First-principles data

transition-state theory on ωB97M-V//r2SCAN+rVV10 gives the reaction Ru(tmm)(CO)3 → Ru(tmm)(CO)2* + CO (Ru(tmm)(CO)3 = tricarbonyl(trimethylenemethane)ruthenium) at a full inhibitor layer of butyl(dimethylamino)dimethylsilane (bound by SiMe2(nBu)(NMe2) + H* → SiC6H15* + C2H7N; 0.7 per nm²) on amorphous SiO2 with a methylated surface, used as a model of SiOCH, having 2.8 Si-CH3 and 1.4 OH per square nanometer (1.45 nm² cell, gas at 10 Pa) (remark: not checked against measurements; from a constrained structure, not a true saddle; one patch of a glass that a learned potential made; the slab may have a lower form; with estimated vibrations) a Arrhenius activation energy of the reaction from the adsorbed state (250 °C) of 1.74 eV, a log10 of the rate constant of the reaction from the adsorbed state in s⁻¹ (250 °C) of -3.7, a log10 of the reverse rate constant in s⁻¹ (250 °C) of 11.8 and a log10 of the reaction probability per collision (250 °C) of -15.9.
transition-state theory on r2SCAN+rVV10 predicts that the reaction N-H* + MoO2Cl2 → N-MoO2Cl* + HCl at a full inhibitor layer of 2,2,6,6-tetramethyl-3,5-heptanedione (enol) (bound by Hthd + NH2* → C11H19O2* + NH3; 1.7 per nm²), less one molecule per cell, on amorphous Si3N4, surface groups: 4.3 NH2/nm² + 4.3 NH/nm² (1.16 nm² cell, gas at 10 Pa) (remark: not checked against measurements; its edge-sharing tetrahedra may be unusually reactive; one patch of a glass that a learned potential made; the reference layer relaxed to a lower form; the slab has a lower form; with estimated vibrations) has a Arrhenius activation energy of the reaction from the adsorbed state (400 °C) of 1.08 eV, a log10 of the prefactor of the reaction from the adsorbed state in s⁻¹ (400 °C) of 13.2, a log10 of the rate constant of the reaction from the adsorbed state in s⁻¹ (400 °C) of 5.1, a log10 of the reverse rate constant in s⁻¹ (400 °C) of 10.5, a Arrhenius activation energy of desorption of the gaseous product (400 °C) of 0.41 eV and a log10 of the prefactor of desorption of the gaseous product in s⁻¹ (400 °C) of 15.1.
transition-state theory on optB88-vdW//r2SCAN+rVV10 predicts that the reaction CoCp2 → C10H9Co* + H* (by C-H scission; CoCp2 = bis(cyclopentadienyl)cobalt) on bare (110) face of tungsten (1.13 nm² cell, gas at 10 Pa) (remark: r2SCAN+rVV10 missed its lab check on sticking probabilities; the adsorbed molecule has a nearly broken bond) has a Arrhenius activation energy of the reaction from the adsorbed state (250 °C) of 0.48 eV and a log10 of the rate constant of the reaction from the adsorbed state in s⁻¹ (250 °C) of 8.8.
transition-state theory on ωB97M-V//r2SCAN+rVV10 gives the reaction O-H* + MoO2Cl2 → O-MoO2Cl* + HCl at a full inhibitor layer of benzotriazole (bound by benzotriazole + OH* → C6H4N3* + H2O; 3.6 per nm²) on amorphous Al2O3 with 7.2 OH per nm² (1.11 nm² cell, gas at 10 Pa) (remark: not checked against measurements; one patch of a glass that a learned potential made; the slab has a lower form; with estimated vibrations) a Arrhenius activation energy of the reaction from the adsorbed state (400 °C) of 1.34 eV, a log10 of the rate constant of the reaction from the adsorbed state in s⁻¹ (400 °C) of 1.3, a log10 of the reverse rate constant in s⁻¹ (400 °C) of 7.9, a Arrhenius activation energy of desorption of the gaseous product (400 °C) of 0.57 eV, a log10 of the rate constant of desorption of the gaseous product in s⁻¹ (400 °C) of 11.8 and a log10 of the reaction probability per collision (400 °C) of -12.2.
transition-state theory on optB88-vdW//r2SCAN+rVV10 predicts that the reaction [CO2]H* + RuO4 → [CO2]ORuO2(OH)* at a full inhibitor layer of HCOOH (bound by HCOOH → CHO2* + ½ H2; 5.6 per nm²) on bare TiN(100) (1.78 nm² cell, gas at 10 Pa) (remark: not checked against measurements; its electronic state is in doubt; the adsorbed precursor is ionized, so this holds only at about one per cell; with estimated vibrations) has a Arrhenius activation energy of the reaction from the adsorbed state (250 °C) of 0.57 eV and a log10 of the rate constant of the reaction from the adsorbed state in s⁻¹ (250 °C) of 5.3.
transition-state theory on rev-vdW-DF2//r2SCAN+rVV10 predicts that the reaction [C4H10N]* + HfCp(NMe2)3 → NMe2* + [C4H10N]Hf(C5H5)(NMe2)2 (HfCp(NMe2)3 = (cyclopentadienyl)tris(dimethylamido)hafnium) at a full inhibitor layer of butylamine (bound by BuNH2 + OH* → C4H10N* + H2O; 4.2 per nm²), less one molecule per cell, on amorphous HfO2 film surface with an areal OH density of 6.7/nm² (1.19 nm² cell, gas at 10 Pa) (remark: not checked against measurements; from a constrained structure, not a true saddle; one patch of a glass that a learned potential made; the constraint may raise the top; with estimated vibrations) has a Arrhenius activation energy of the reaction from the adsorbed state (250 °C) of 1.46 eV, a log10 of the rate constant of the reaction from the adsorbed state in s⁻¹ (250 °C) of -6.0 and a log10 of the reaction probability per collision (250 °C) of -19.2.
transition-state theory on r2SCAN+rVV10 gives the reaction Ru(EtCp)2 → C14H17Ru* + H* (by C-H scission; Ru(EtCp)2 = bis(ethylcyclopentadienyl)ruthenium) at a full inhibitor layer of ethanethiol (bound by EtSH → C2H5S* + ½ H2; 6.3 per nm²) on bare (0001) face of ruthenium (1.57 nm² cell, gas at 10 Pa) (remark: not checked against measurements; a higher saddle may lie on the way; an unconfirmed saddle; with estimated vibrations) a Arrhenius activation energy of the reaction from the adsorbed state (250 °C) of 2.58 eV, a log10 of the prefactor of the reaction from the adsorbed state in s⁻¹ (250 °C) of 12.8, a log10 of the rate constant of the reaction from the adsorbed state in s⁻¹ (250 °C) of -12.0, a log10 of the reverse rate constant in s⁻¹ (250 °C) of 9.0 and a log10 of the reaction probability per collision (250 °C) of -24.5.
transition-state theory on rev-vdW-DF2//r2SCAN+rVV10 predicts that the reaction MoO2Cl2 → MoO2Cl* + Cl* at a full inhibitor layer of ethanol (bound by EtOH → C2H5O* + ½ H2; 5.9 per nm²), less one molecule per cell, on bare Mo(110) (1.54 nm² cell, gas at 10 Pa) (remark: not checked against measurements; an unconfirmed saddle; the reference layer relaxed to a lower form; with estimated vibrations) has a Arrhenius activation energy of the reaction from the adsorbed state (400 °C) of 0.05 eV, a log10 of the rate constant of the reaction from the adsorbed state in s⁻¹ (400 °C) of 12.8, a log10 of the reverse rate constant in s⁻¹ (400 °C) of 12.3 and a log10 of the forward rate per site in s⁻¹, ignoring the reverse reaction (400 °C) of 4.2.
transition-state theory on r2SCAN+rVV10 gives the reaction Mo(cht)(CO)3 → C10H7MoO3* + H* (by C-H scission; Mo(cht)(CO)3 = tricarbonyl(cycloheptatriene)molybdenum) on bare (111) face of copper (0.88 nm² cell, gas at 10 Pa) (remark: this method missed its lab check on sticking probabilities; crowded by its periodic images; the adsorbed molecule has a nearly broken bond) a Arrhenius activation energy of the reaction from the adsorbed state (250 °C) of 0.53 eV, a log10 of the prefactor of the reaction from the adsorbed state in s⁻¹ (250 °C) of 13.4 and a log10 of the rate constant of the reaction from the adsorbed state in s⁻¹ (250 °C) of 8.2.
transition-state theory on r2SCAN+rVV10 predicts that the reaction [C4H10O3P]* + Ru(tmm)(CO)3 → [C4H10O3P]Ru(tmm)(CO)2* + CO (Ru(tmm)(CO)3 = tricarbonyl(trimethylenemethane)ruthenium) at a full inhibitor layer of butylphosphonic acid (bound by BuPO3H2 + OH* → PC4H10O3* + H2O; 5.6 per nm²) on OH-covered Cu2O(100) (5.6 bridging OH per nm²), a model for native Cu oxide (1.43 nm² cell, gas at 10 Pa) (remark: not checked against measurements; from a constrained structure, not a true saddle; with estimated vibrations) has a Arrhenius activation energy of the reaction from the adsorbed state (250 °C) of 7.03 eV, a log10 of the prefactor of the reaction from the adsorbed state in s⁻¹ (250 °C) of 12.9, a log10 of the rate constant of the reaction from the adsorbed state in s⁻¹ (250 °C) of -54.8 and a log10 of the reaction probability per collision (250 °C) of -69.9.